Simulation summary

GGA-PBEsol run on EuCo2As2 (I4/mmm), (101) surface, 7.4 Å film finished: mean nearest-neighbour distance = 2.393 Å, film thickness measured between the outermost atomic centers = 6.449 Å, shortest interatomic distance = 2.214 Å